Computed values

## ZrNb₂Si₂C₅ (space group P3m1, #156)
optB86b-vdW results
density of states within about 0.4 eV of the Fermi energy: 0.300 states/eV per atom

## Ca2Pt3InGa4 (space group P-4m2), neutral Pt-on-Ga antisite (site 1 of 3), 30-atom cell
DFT-PBEsol results
density of states within about 0.4 eV of the Fermi energy: 0.449 states/eV per atom

## PtNiF2 (space group R-3m), neutral F interstitial, 36-atom cell
DFT-PBEsol results
density of states within about 0.4 eV of the Fermi energy: 0.596 states/eV per atom
electron spin polarization in an energy window around EF: -4.13 %
total spin magnetic moment of the cell: 18.07 μ_B
highest spin moment of any atom: 1.618 μ_B

## Mn2Sb2O7 (space group Fd-3m), neutral Mn vacancy, 44-atom cell
DFT-r2SCAN results
remark: not the ground state
density of states within about 0.4 eV of the Fermi energy: 0.120 states/eV per atom
electron spin polarization in an energy window around EF: 99.60 %
total spin magnetic moment of the cell: 33 μ_B
highest spin moment of any atom: 4.616 μ_B